{"compound": "V_O–H complex near the a-HfO2/a-In3GaZn2O8 interface", "system": "0.1 Å into the amorphous HfO2 from interface 1", "method": "DFT-HSE06", "remark": "one site in one model; one charge is only metastable; the passivant doesn't stay bonded at the defect; includes a wider rearrangement of the stack; this method missed its lab check", "+3/+2 trap level above the valence band edge of amorphous In3GaZn2O8 [eV]": 3.38}